At the DFT (r2SCAN) level, palladium replacing yttrium in YAl3N4 in Cm (alloy with ordered site occupancies) shows a Bader charge of the Pd atom (defect charge +3) of 0.40 e, a Bader charge of the Pd atom (defect charge +2) of 0.87 e, a Bader charge of the Pd atom (defect charge -1) of 0.46 e, a Bader charge of the Pd atom (defect charge -2) of 0.09 e and a Bader charge of the Pd atom (defect charge -3) of -0.40 e.
At the rev-vdW-DF2 level, an ordered monolayer of the thiol C12H23F3S (R-SH → RS* + H*, R = 12,12,12-trifluorododecyl, H* on a surface anion) on rutile SnO2, clean (110) surface (grafting density 2.33 molecules/nm², 1 per simulation cell) (remark: this kind of calculation missed its lab check; sensitive to the slab's thickness; such changes were mostly too negative) shows a change in work function on coating (the step in the vacuum level, with no band bending) of -0.91 eV.